We ran WC on trigonal PdRh [P3m1] and found that its electronic DOS in a window of about ±0.2 eV centered on the Fermi energy is 1.757 states/eV per atom and its Fermi velocity averaged over the Fermi surface is 2.716 10⁵ m/s.

When Zn3SeC3 [P-6m2] is calculated with HSE06, the electronic DOS in a window of about ±0.2 eV centered on the Fermi energy is 0.152 states/eV per atom.

When orthorhombic PtIr [Pmma] is calculated with r2SCAN, the electronic DOS in a window of about ±0.2 eV centered on the Fermi energy is 1.521 states/eV per atom.

We ran HSE03 on trigonal Pb3GeSn2 [P3m1] and found that its electronic DOS in a window of about ±0.2 eV centered on the Fermi energy is 0.158 states/eV per atom.